{"formula": "Pd5Au(100)", "sg": "C2/m", "case": "slab thickness = 4.5 Å", "xc": "HSE12", "calculated band gap [eV]": 0.00}
{"formula": "Hf5CuZn4", "sg": "P4/mmm", "xc": "HSEsol", "calculated band gap [eV]": 0.00}
{"formula": "Cu2CdSiS3Se", "sg": "Cm", "case": "(010) surface, 11.6 Å film", "xc": "HSE06", "calculated band gap [eV]": 2.44}
{"formula": "geikielite (MgTiO3)", "sg": "R-3", "case": "(10-11) surface, 16.7 Å film", "observed": "bulk MgTiO3 (R-3): band gap 3.7 eV (298 K)", "xc": "HISS", "calculated band gap [eV]": 5.95}
{"formula": "V2W5(001)", "sg": "C2/m", "case": "slab thickness = 13.7 Å", "xc": "HISS", "calculated band gap [eV]": 0.00}
{"formula": "Al2Ga2N3P", "sg": "Pm", "xc": "mBJ", "calculated band gap [eV]": 1.04}
{"formula": "CuAl2Se4", "sg": "I-42m", "xc": "r2SCAN", "calculated band gap [eV]": 0.00}
{"formula": "LaPdAuAg", "sg": "R3m", "xc": "HSE06", "calculated band gap [eV]": 0.00}
{"formula": "Ti6CoCu5(010)", "sg": "Cmm2", "case": "slab thickness = 12.9 Å", "xc": "r2SCAN", "calculated band gap [eV]": 0.00}
{"formula": "KBiSeTe", "sg": "R3m", "xc": "HISS+SOC", "calculated band gap [eV]": 1.12}
{"formula": "CsAg3Se2", "sg": "C2/m", "xc": "GW (G0W0 from r2SCAN)", "calculated band gap [eV]": 0.94}
{"formula": "strontium orthogermanate", "sg": "I4/mmm", "xc": "DD-r2SCANH", "calculated band gap [eV]": 5.76}
{"formula": "IrBiO4", "sg": "P2_1/c", "xc": "r2SCAN+D3(BJ)", "calculated band gap [eV]": 0.00}
{"formula": "Sr2MgS3", "sg": "P-3m1", "xc": "HSE06", "calculated band gap [eV]": 3.45}
{"formula": "α-tellurium(IV) oxide(101)", "sg": "P4_12_12", "case": "slab thickness = 8.1 Å", "observed": "bulk TeO2 (α, P41212): optical gap 3.75 eV", "xc": "HISS", "calculated band gap [eV]": 3.99}
{"formula": "Ti4Co3IrGe4", "sg": "Pm", "xc": "MS0", "calculated band gap [eV]": 0.00}
{"formula": "In2S3", "sg": "P21/m", "case": "(010) surface, 13.6 Å film", "observed": "bulk In2S3 (β, I41/amd): band gap 2.0 eV", "xc": "r2SCAN", "calculated band gap [eV]": 1.74}
{"formula": "SrSb2(110)", "sg": "P2_1/m", "case": "slab thickness = 12.7 Å", "xc": "EV93", "calculated band gap [eV]": 0.00}
{"formula": "Ag3Cu7", "sg": "P4/mmm", "xc": "HSE12s", "calculated band gap [eV]": 0.00}
{"formula": "CaRuIrSi2(100)", "sg": "I-4m2", "case": "slab thickness = 8.2 Å", "xc": "HSE06", "calculated band gap [eV]": 0.00}
{"formula": "In4P3As", "case": "(11-20) film, about 10 Å thick ({110} on the underlying cubic axes), with Sb for the outermost As", "xc": "HSEsol", "calculated band gap [eV]": 1.45}
{"formula": "La6GaSb2(10-10)", "sg": "P-62m", "case": "slab thickness = 22.1 Å", "xc": "HISS", "calculated band gap [eV]": 0.00}
{"formula": "SrPd2Al(10-10)", "sg": "P6_3/mmc", "case": "slab thickness = 11.3 Å", "xc": "r2SCAN", "calculated band gap [eV]": 0.00}
{"formula": "aluminium antimonide", "sg": "F-43m", "observed": "band gap 1.6 eV (zincblende, 0 K)", "xc": "SOGGA11", "calculated band gap [eV]": 0.71}